{"compound": "RuSb(010)", "space_group": "Pnma", "system": "9.5 Å thick film", "method": "HSE", "work function [eV]": 4.5}
{"compound": "TiGaCr₃Se₈", "space_group": "R3m", "method": "r²SCAN", "lattice constant a [Å]": 7.410, "lattice constant c [Å]": 17.92}
{"compound": "Al₂In₃P₄Sb", "space_group": "Cm", "system": "neutral missing Al atom (V_Al) (next to 1 P and 3 Sb), periodic cell with 30 atoms", "method": "HSE", "theoretical gap between filled and empty levels [eV]": 0.000}
{"compound": "CoBaO₃(100)", "space_group": "Cmcm", "system": "8.5 Å thick film", "method": "r²SCAN", "work function [eV]": 4.8}
{"compound": "YNaSSe(11-20)", "space_group": "R3m", "system": "8.0 Å thick film", "method": "vdW-DF3-opt2", "electron affinity [eV]": 3.0}
{"compound": "SnLa₆O₁₂", "space_group": "R-3", "method": "N12", "density of states within about 0.4 eV of the Fermi level [states/eV per atom]": 1.074}
{"compound": "Mg₂Ge", "space_group": "P4/nmm", "system": "Al-on-Mg substitution (Al_Mg) (12-fold site), substituted fraction x = 1/16", "method": "SOGGA11", "density of states within about 0.4 eV of the Fermi level [states/eV per atom]": 0.218}
{"compound": "Zn₂Au₃Ti", "space_group": "P4/mmm", "method": "r2SCAN+D3(BJ)-ATM", "formation energy [eV/atom]": -0.3}